otherwise unpassivated InN(10-10) surface, reaction SiH3* → SiH2* + H* (decomposition of an adsorbed fragment; the group's H moves to a surface N atom that is two bonds from its site, and its Si atom bonds to a surface In atom that is three or more bonds from its site) at two bonded surface atoms (In-H and N-SiH3), 1.61 nm² cell by transition-state theory on r2SCAN+rVV10 (remark: this method missed its lab check on barriers) -> log10 of k in 1/s for the activated step at a temperature of 400 °C 4.3, log10 of k in 1/s for the activated step at a temperature of 550 °C 5.9, log10 of k in 1/s for the activated step at a temperature of 700 °C 6.9
model 2 of an amorphous SiO2 film on amorphous InGaZnO4, O atom (bonded to 2 Ga at 1.90 to 1.94 Å, 1 In at 2.17 Å and 1 Zn at 2.28 Å; 2.9 Å from the defect's centre; 1.7 Å into the amorphous InGaZnO4 from the interface) at an O vacancy with added N (charge -1; 2.2 Å into the amorphous InGaZnO4 from the interface) in a stack by PBEsol ΔSCF on HSE06 geometries (remark: atoms' shifts narrowly missed their lab check; one small model of the interface; includes a wider rearrangement of the stack) -> O 1s binding energy shift relative to the average inside the defect-free amorphous InGaZnO4 -0.16 eV, ΔE_init(O 1s) relative to the mean binding energy inside defect-free a-InGaZnO4 -0.24 eV, final-state relaxation component of the oxygen 1s photoemission shift from the average line inside the amorphous InGaZnO4 before the defect is introduced 0.08 eV
Mo3Al intermetallic [Pm-3n], helium trapped by the molybdenum vacancy by r2SCAN meta-GGA (remark: not checked against measurements) -> base-10 logarithm of the number of vacancies per host atom needed to bind half of the helium atoms at 100 °C -48.7, base-10 logarithm of the number of vacancies per host atom needed to bind half of the helium atoms at 400 °C -27.1, base-10 logarithm of the number of vacancies per host atom needed to bind half of the helium atoms at 800 °C -16.9
single Pt atom adsorbed on Al(110) by transition-state theory on PBEsol with r2SCAN+rVV10's prefactor (remark: the same calculation in r2SCAN+rVV10 missed its lab check on barriers; the adatom is metastable, as it's lower once it enters or rearranges the surface) -> k_hop,2 per path, second-easiest direction (T = 25 °C) 3.4e-18 s⁻¹, k_hop,2 per path, second-easiest direction (T = 100 °C) 3.2e-12 s⁻¹, k_hop,2 per path, second-easiest direction (T = 250 °C) 2.1e-05 s⁻¹, k_hop,2 per path, second-easiest direction (T = 400 °C) 0.13 s⁻¹
V_As close to the interface of Al2O3 and As-terminated GaAs(001), 6.5 Å into the GaAs from interface 1, the upper As-terminated (001) face of GaAs against Al2O3, at a site bonded to 4 Ga by TASK (remark: one site in one model; a metastable level in HSE06; not converged with the cell's size; the same calculation in HSE06 missed its lab check) -> (0/-1) charge transition level above the VBM of GaAs 0.64 eV
the gas-phase dissociative ionization e⁻ + CoCp(chd) → Co(chd) + Cp⁺ + 2 e⁻, chd: 1,3-cyclohexadiene by B2GP-PLYP-D3(BJ)//ωB97X-D3(BJ) (remark: not checked against measurements; the double hybrid and the other functionals disagree; a ground state's spin is unsure; spin-contaminated) -> thermodynamic threshold (T = 0 K) 14.11 eV
P-4m2 phase of GaAlAs2 with silicon substituted for 6.25% of its gallium atoms (6.8×10²⁰ dopants per cm³), ordered alloy, periodic array of neutral dopants, at the undoped r2SCAN lattice, no spin-orbit coupling by HSE06 on r2SCAN geometries (remark: not checked against measurements) -> Γ-valley energy relative to the conduction band minimum in the undoped host 0.051 eV, doping shift ΔEΓ − ΔEc of the CB valley at Γ relative to the band edge 0.019 eV, Γ→M conduction valley energy at fraction 0.94 relative to the conduction band edge (undoped host) 0.254 eV, Δ energy of the conduction valley 0.94 of the way from Γ to M above the CBM, doped vs. undoped 0.054 eV
reaction Al(CH3)3* → Al(CH3)2* + CH3* on Al-terminated RuAl(100) precovered with 1.9 dmbd per nm², 1.61 nm² cell, dmbd: 2,3-dimethylbutadiene by harmonic transition-state theory on r2SCAN+rVV10//rev-vdW-DF2 (remark: the same calculation in rev-vdW-DF2 missed its lab check on clean surfaces' barriers) -> log10 k_fwd (s⁻¹) at 200 °C -0.1, log10 k_fwd (s⁻¹) at 300 °C 2.3, log10 k_fwd (s⁻¹) at 400 °C 3.9, log₁₀ of the reaction probability per gas-surface collision at 300 °C, without blocking by the layer -6.3
GeS2 with an amorphous structure, reaction Ge-S + NH3 → Ge-NH2 + H-S of one molecule with one Ge-S bond, at one 2.22 Å bond picked as typical, with the attacked Ge bonded to 4 S, and the leaving S to 2 Ge at an angle of 100° to the bond by rev-vdW-DF2 on r2SCAN+rVV10 geometries (remark: barely checked against measurements; a learned potential made the glass; other bonds change too; probably about 0.2 eV too low, to judge by coupled cluster on molecules; the highest of 2 saddles; includes the molecule's move from another atom, where it may react more easily) -> activation barrier ΔE‡ referenced to the molecule's most stable precursor state at the bond 1.11 eV
intermediate of the gas-phase silylation Ir(acac)(cod) + SiHCl3 → Ir(SiCl3)(cod) + Hacac, singlet, whose only reacting bonds are the old Ir-O and the new Ir-Si; Hacac: acetylacetone (enol), acac: acetylacetonate, cod: 1,5-cyclooctadiene by ωB97M-V//ωB97X-D3(BJ) (remark: not checked against measurements) -> H_rel (298 K, separated reactants as zero) -94.2 kJ/mol
a parallel bilayer of MgBr2 on SnSe2 in AbC BcA stacking, sites lettered from the bottom, anions in capitals, strained to a common lattice by HSE06 on r2SCAN+rVV10 geometries (remark: not checked against measurements) -> valence band maximum at 0.25 of the way from Γ to M relative to the upper vacuum level -6.463 eV, layer-resolved VBM weight (layer 1, numbered bottom to top) 100 %, layer-resolved VBM weight (layer 2, numbered bottom to top) 0.00 %, E_CBM at M w.r.t. the vacuum above the top surface -5.000 eV, CBM weight on layer 1 from the bottom 100 %, CBM weight on layer 2 from the bottom 0.00 %
B in-diffusion at the Ni-terminated δ-Ni2Si(100) surface, axes b < a < c, 1.9 B atoms/nm², from its most stable site on the surface to that up to 2.15 Å deep by RPBE on rescaled rev-vdW-DF2 geometries (remark: not checked against measurements) -> overall activation energy (no ZPE) 0.64 eV
a-InZnO (In:Zn = 2:1), In atom (neighbours O at 2.01, 2.07, 2.12, 2.17 and 2.40 Å; nearest metal In at 2.93 Å; 2.29 Å from the defect) at an O vacancy (charge +2; the missing O was bonded to 3 In; nearest metals In at 2.3 Å, In at 2.3 Å, In at 2.4 Å, Zn at 3.1 Å and In at 3.6 Å) by HSE06 ΔSCF on r2SCAN geometries (remark: not checked against measurements; a learned potential made the glass; without the cell's charged background, about 0.2 eV higher per unit of positive charge) -> In 3d XPS binding energy shift vs. the mean over In atoms in the defect-free film 0.17 eV
a-GaZnO (Ga:Zn = 1:2), Zn atom (bonded to 4 O; 3.46 Å from the defect) at an O vacancy (charge +2; the missing O was bonded to 1 Ga and 2 Zn; nearest metals Zn at 2.4 Å, Ga at 2.4 Å, Zn at 3.0 Å, Zn at 3.2 Å and Zn at 3.5 Å) by r2SCAN meta-GGA (remark: such values missed their lab check; a learned potential made the glass) -> ⁶⁷Zn quadrupolar coupling constant C_Q -15.1 MHz, EFG tensor asymmetry 0.83
near-interface As_Ga in the pseudomorphic In0.5Ga0.5As/InP(001) heterostructure, 2.3 Å into the In0.5Ga0.5As from interface 1, at a site bonded to 4 As by r2SCAN meta-GGA (remark: one site in one model; one charge is only metastable; the same calculation in HSE06 missed its lab check) -> (+2/+1) charge transition level above the VBM of In0.5Ga0.5As -0.07 eV, (+1/0) charge transition level above the VBM of In0.5Ga0.5As 0.24 eV
corundum (Al2O3), O–Ga defect pair (O_i–Ga_Al), in its lowest form at each charge by HSE06 hybrid DFT (remark: not checked against measurements) -> defect level E(0/-2) − Ev, hydrostatic strain with ΔV/V₀ = -1.5% 4.220 eV, defect level E(0/-2) − Ev, hydrostatic strain with ΔV/V₀ = +1.5% 4.141 eV, ε(0/-2) − E_VBM at -2% biaxial (001) strain 4.244 eV, ε(0/-2) − E_VBM at +2% biaxial (001) strain 3.919 eV, thermodynamic transition level (0/-2) relative to the valence band maximum, uniaxial stress along [100] giving -1% strain, energetically preferred orientation 4.200 eV, thermodynamic transition level (0/-2) relative to the valence band maximum, uniaxial stress along [100] giving +1% strain, energetically preferred orientation 4.145 eV